DFT results

We ran r2SCAN on Au5Ge3F (P4/nmm) and found that its density is 11.60 g/cm^3, its ΔE vs. competing phases is 176 meV/atom, its cohesive energy is 3.48 eV per atom and its density of states at the Fermi level is 0.37 per eV per atom.
We ran PBEsol+DMFT at 600 K on monoclinic Ca2FeN3 (C2/c, #15) (double counting: following, bands: pbesol, kelvin: 600) and found that its minimum of the magnetic-ion character at the VBM and at the CBM (DMFT, 0 if gapless or if the gap is set by a wide band) is 0.00 %.
We ran r2SCAN on tetragonal Zr4MnSi (P4/mcc, #124) and found that its E_form is -0.38 eV per atom.
When half-Heusler YPtBi (start: HSE06) is calculated with G₀W₀@HSE06 with spin-orbit coupling, the G₀W₀ margin of the topological class is 0.93 eV and the signed inversion gap at the G0W0 level (negative when bands are inverted) is -0.93 eV.
When monoclinic Y3In5S12 (P2/c, #13) is calculated with r2SCAN, the total magnetic moment per atom is 0.00 μ_B/atom.
We ran DD-r2SCANH with spin-orbit coupling on Ba2MgTeO6 (Fm-3m) and found that its minimum direct energy gap less the fundamental gap with the dielectric-dependent hybrid DD-r²SCANH is 0.00 eV.
When the (110) facet of cubic ScIrZnGa (F-43m, #216) is calculated with r2SCAN, the surface energy is 1.17 J m⁻².
When trigonal GeSe2S (P3221, #154) is calculated with r2SCAN, the cell volume per atom is 34.8 Å³/atom.
We ran r2SCAN on MnCo3Al2 (P4/mmm) and found that its E_form is -0.39 eV per atom.
We ran PBEsol+DMFT at 600 K with a fixed double counting, paramagnetic on trigonal LiFe2Pd3Al6 (P-3m1, #164) (double counting: fixed, bands: pbesol, kelvin: 600) and found that its DMFT gap in the paramagnetic phase is 0.0 eV, its DMFT mass renormalization is 2.14, its DMFT Sommerfeld coefficient Cel/T per formula unit is 28.6 mJ/(mol K²), its largest long-lived local moment along one axis in paramagnetic DMFT is 0.78 μB and its largest instantaneous local magnetic moment along one axis from DMFT is 1.81 μB.
We ran HSE06 on tetragonal AlF3 (P42/mnm, #136) and found that its calculated energy band gap is 10.31 eV. Measurements on AlF3 (R-3c) find a band gap of 11.0 eV (approximate value).
When Fe2Se3 (Cmc21) is calculated with a study of an altermagnet's splitting in HSE06 (with r2SCAN's k-mesh correction) (remark: from a coarse k-mesh), the HSE06-calculated average altermagnetic (AM) splitting of opposite-spin bands is 0.045 eV.
We ran r2SCAN on the (11-20) facet of rhombohedral Li11Ni13O32 (R32, #155) and found that its surface energy is 1.28 J m⁻².
We ran r2SCAN on orthorhombic W3Be4B4 (Immm, #71) and found that its cell volume per atom is 8.8 Å³/atom.
When triclinic LiLa3HfTiO9 (P-1, #2) is calculated with r2SCAN, the density is 6.87 g/cm^3, the ΔE vs. competing phases is 11 meV/atom and the cohesive energy is 6.90 eV per atom.
We ran r2SCAN+rVV10 on monoclinic Al2NbVTe6 (C2/c, #15) and found that its E_form is -0.46 eV per atom.
When VWO4 (Cmmm) is calculated with r2SCAN+U, the E_form is -2.33 eV per atom.
When orthorhombic Sn2IrO6 (Pmn21, #31) is calculated with r2SCAN+rVV10, the E_form is -1.60 eV per atom.
When SrBiCdFeO6 (Pc) is calculated with G₀W₀@r2SCAN, the minimum direct quasiparticle gap within a single spin channel (G_0W_0, r²SCAN starting point) is 1.08 eV, the spin splitting of the conduction band edge (r2SCAN+G0W0) is 0.00 eV, the r2SCAN+G0W0 band gap is 1.08 eV and the energy separation between the spin-up and spin-down valence band maxima in single-shot GW starting from r2SCAN is 0.00 eV.
We ran r2SCAN+U+rVV10 on rhombohedral Cr2Ru2O11 (R32, #155) and found that its B0 is 34 GPa.
When orthorhombic BaFeSn (Pmma, #51) is calculated with r2SCAN (remark: the magnetic order is undecided), the total magnetic moment per atom is 0.89 μ_B/atom.
We ran HSE06 on cubic Na3FeN2 (Ia-3, #206) and found that its calculated minimum direct band gap is 2.13 eV.
When rhombohedral YAu3S3 (R-3c, #167) is calculated with r2SCAN+rVV10, the E_form is -0.82 eV per atom.
When Ba6Si (R-3) is calculated with r2SCAN, the density is 3.23 g/cm^3, the cohesive energy is 2.51 eV per atom and the density of states at the Fermi level is 1.42 per eV per atom.
We ran r2SCAN on orthorhombic ordered YFe2Sn0.5Ge1.5 (Amm2, #38) and found that its total magnetic moment per atom is 1.06 μ_B/atom.
We ran r2SCAN+U on orthorhombic LuCuO3 (Pbcm, #57) and found that its modulus of rigidity (G) is 69 GPa and its elastic modulus is 179 GPa.
We ran r2SCAN+rVV10 on orthorhombic LaCu3Sb2 (Cmcm, #63) and found that its density is 7.97 g/cm^3, its ΔE vs. competing phases is 160 meV/atom, its cohesive energy is 4.11 eV per atom and its density of states at the Fermi level is 0.29 per eV per atom.
We ran r2SCAN on Zr8CoPd8CuPb8 (P-42m) and found that its calculated energy band gap is 0.00 eV.
When monoclinic In4B (P2/m, #10) is calculated with r2SCAN, the cell volume per atom is 22.9 Å³/atom.
We ran r2SCAN on tetragonal Ti2W7Fe (P4/mmm, #123) (remark: the magnetic order is undecided) and found that its maximum local magnetic moment is 2.00 μB, its magnetization is 0.03 T, its absolute DOS spin polarization at EF is 26 % and its lowest energy among non-FM spin configurations, referenced to FM is 1.7 meV per magnetic atom.
When triclinic Ag5TiS4 (P-1, #2) is calculated with r2SCAN+rVV10, the density is 6.31 g/cm^3, the ΔE vs. competing phases is 51 meV/atom, the cohesive energy is 3.77 eV per atom and the density of states at the Fermi level is 0.24 per eV per atom.
When orthorhombic Ta2NbO8 (Cmm2, #35) is calculated with r2SCAN, the calculated energy band gap is 0.00 eV.